First-principles data

Formula & Case & Functional & Remark & Shortest bond length P-Cl [Å] & Longest bond length P-Cl [Å] & Bond length P-Ru (to the surface) [Å] & Height above the adsorbate-free surface's top heavy atom [Å] \\
\hline
clean RuAl(110) & P atom (bonded to 3 Cl, and to Ru of the surface) of intact adsorbed PCl3, areal coverage of 1.00 per square nanometer & r²SCAN+rVV10 & at best metastable, as a reacted form is lower & 2.07 & 2.25 & 2.14 & 2.2 \\